Calculated properties

Formula	Symmetry	Case	Functional	Remark	Result
germanium-III	-	(001) face, hydrogen-terminated film, 5.4 Å thick	PBEsol	-	VBM depth below vacuum 5.19 eV
Cd2Zn3S4Se	R3m	neutral Zn vacancy (next to 4 S), 40-atom cell, from the pure elements	r2SCAN+D4	-	ΔE_f 4.40 eV
PtNiS2 (platinum nickel sulfide)	R3m	two-dimensional structure, 1 monolayer	rev-vdW-DF2	-	formation energy -0.23 eV atom⁻¹
Hg2AsI	R3m	Se incorporated on the I sublattice, substitution level 1/7	LDA	-	length of lattice vector a 4.405 Å; unit-cell edge length c 22.13 Å; average of the 4 shortest interatomic distances from the doping site 2.695 Å; ΔV_atom/V_atom -2.294 %
GaInNAs	P3m1	(11-20) face, 3.8 Å thin film	PBE	-	CBM depth below vacuum 3.22 eV
GaInPAs	Cm	Hf incorporated on the In sublattice (next to 3 As and 1 P), 25% Hf-doped	PBEsol	-	length of lattice vector a 13.42 Å; lattice constant b 4.061 Å; unit-cell edge length c 7.114 Å; average of the 4 shortest interatomic distances from the doping site 2.552 Å; ΔV_atom/V_atom 0.112 %
alpha-Mg3Bi2	P-3m1	Sb substituting for Mg (6-fold site), 1 in 18	PBEsol	-	theoretical HOMO-LUMO energy gap ΔE_HL 0.000 eV
intermetallic FeNi2	I4/mmm	(001) face, 15.9 Å thin film	PBE	-	theoretical bandgap energy 0.00 eV
TiSc2SiO7	Cm	(010) face, 13.0 Å thin film	MACE-MPA-0+D3(BJ) (machine-learned potential)	-	E_surf 1.58 J/m²
BiInC3N6	R3c	Si incorporated on the Bi sublattice, substitution level 1/4	HSE03	-	theoretical HOMO-LUMO energy gap ΔE_HL 0.514 eV; maximum atom-resolved spin moment 0.217 μB
MgV2O6 (magnesium metavanadate)	C2/m	(110) face, 9.8 Å thin film	LDA+U	-	theoretical smallest direct gap 2.623 eV
SrNi2Ge2 (strontium nickel germanide)	I4/mmm	(101) face, 7.7 Å thin film	r2SCAN+rVV10	-	electron work function 4.42 eV
Ag4SrAsSb	R3m	-	TPSS	-	near-Fermi-level density of states (DOS, window half-width ≈ 0.4 eV) 0.146 states/eV per atom
NbSi3C4	P3m1	P substituting for C (site 2 of 4), 1 in 16	r2SCAN	-	energy of substitution 0.81 eV
YCo2Ge2 (yttrium cobalt germanide)	I4/mmm	(100) face, 5.9 Å thin film	r2SCAN+rVV10	-	near-Fermi-level density of states (DOS, window half-width ≈ 0.2 eV) 0.799 states/eV per atom
AlBNP	P-6m2	neutral B-on-P antisite defect, 48-site supercell	PBE+D3(BJ)	-	theoretical HOMO-LUMO energy gap ΔE_HL 0.000 eV
WMo2Si6 (tungsten molybdenum silicide)	C222	-	PBE	-	formation energy -0.40 eV atom⁻¹
Bi2Te3-type indium(III) telluride	R-3m	(11-20) face, 8.6 Å thin film	PET-OMAD-S (machine-learned potential)	-	E_surf 0.38 J/m²
TiHfLi2K2N4	I-42m	-	HSEsol	-	theoretical bandgap energy 2.90 eV
Bi2Sb2STe5	P-1	-	LDA	-	theoretical HOMO-LUMO energy gap ΔE_HL 0.094 eV
ZrTiAl2Sb2 (zirconium titanium aluminum antimonide)	F222	neutral Ti-on-Sb antisite defect, 36-site supercell	r2SCAN	-	near-Fermi-level density of states (DOS, window half-width ≈ 0.4 eV) 0.516 states/eV per atom
intermetallic AlCu	P-6m2	(11-20) face, 5.5 Å thin film	PBEsol	doubtful	near-Fermi-level density of states (DOS, window half-width ≈ 0.2 eV) 0.483 states/eV per atom
intermetallic ScTaGaAl	-	film with its surfaces parallel to the (110) planes, ~7 Å thick, indexed on the ordered crystal's axes	PBEsol	-	theoretical bandgap energy 0.00 eV
4H-SnS2	P63mc	sheet, 1 layer	PBE+D3(BJ)	-	formation energy -0.45 eV atom⁻¹
TiPdSi2 (titanium palladium silicide)	Pmn21	-	vdW-DF	doubtful: it includes the strain energy of another functional's geometry	formation energy -0.32 eV atom⁻¹
rock-salt PbTe	Fm-3m	Sb substituting for Te, 1 in 16	PBEsol	doubtful	energy of substitution 1.17 eV
tetragonal thallium monoselenide	-	(101) face, 10.8 Å thin film	r2SCAN	-	average nearest-neighbor distance 2.761 Å; extent of the slab's atomic coordinates along the surface normal 8.958 Å; minimum atomic pair distance r_min 2.497 Å
Bi2S3 (bismuth sulfide)	R-3m	two-dimensional structure, thickness of 2 layers	PET-OMAD-S+D3(BJ) (machine-learned potential)	-	cleavage energy 0.57 J/m²
YTlBr4	Cmmm	(010) surface, 15.7 Å film	PBEsol	-	CBM depth below vacuum 3.62 eV
In2GaAlN4 (indium gallium aluminum nitride)	Pm	-	revPBE	-	theoretical bandgap energy 0.91 eV
graphite (C)	P63/mmc	N substituting for C (site 1 of 2), 2.08% N	r2SCAN	doubtful	total spin magnetic moment of the cell 0.259 μB; maximum atom-resolved spin moment 0.027 μB
ZrTi3O8	Cm	neutral Zr vacancy, 48-atom cell	r2SCAN	doubtful	total spin magnetic moment of the cell 2 μB